{"compound": "La2Cu(SeO3)4 (010) surface", "space_group": "P2_1/c, no. 14", "method": "r²SCAN+U+rVV10", "remark": "perhaps lowered by a distortion", "surface energy [J/m2]": 0.66}
{"compound": "Ba2GaTaO6 (11-20) surface", "space_group": "P-3m1, no. 164", "method": "r2SCAN meta-GGA", "remark": "may be polar", "surface energy [J/m2]": 2.06}